{"compound": "Ba2GeO2Te2", "space_group": "P2_1/m", "method": "r2SCAN+rVV10 shifted to the HSE06 gap", "refractive index at 589 nm (along b)": 2.39, "refractive index at 589 nm (perpendicular to the bc plane)": 2.45, "refractive index at 589 nm (along c)": 3.33}
{"compound": "Sn4AgCu3Sr2", "space_group": "P-4m2", "method": "DFT (r2SCAN)", "formation energy [eV/atom]": -0.35}
{"compound": "Hf3B3C", "space_group": "Cmcm", "method": "DFT (r2SCAN)", "formation energy [eV/atom]": -0.98}
{"compound": "WNaBr6", "space_group": "C2/c", "method": "r2SCAN+U+rVV10", "calculated band gap [eV]": 1.09}
{"compound": "Al2NbHf3C2", "space_group": "P3m1", "method": "DFT (r2SCAN)", "plasma frequency [eV]": 3.48, "rms Fermi velocity [×10⁵ m/s]": 4.89, "resistivity times mean free path [×10⁻¹⁶ Ω m²]": 21.8, "lowest plasma frequency [eV]": 2.50, "highest plasma frequency [eV]": 3.88, "resistivity times mean free path along best axis [×10⁻¹⁶ Ω m²]": 18.7}
{"compound": "Pt4Ca2Si3Sb", "space_group": "P-4m2", "method": "DFT (r2SCAN)", "resistivity times mean free path along worst axis [×10⁻¹⁶ Ω m²]": 95.6}
{"compound": "FeBrO2", "space_group": "P2/c", "method": "r2SCAN+U", "nearest neighbours (Br–O) [Å]": 2.07, "nearest neighbours (Fe–O) [Å]": 2.08}
{"compound": "NaSeBr4", "space_group": "P-1", "method": "r2SCAN+rVV10", "electron mass within layers [m_e]": 0.46, "electron density of states mass [m_e]": 1.0, "effective density of conduction states at 300 K [per cm³]": 2.6e+19, "distance to the next conduction band of its spin [eV]": 1.84, "hole mass [m_e]": 0.40, "hole mass within layers [m_e]": 0.29}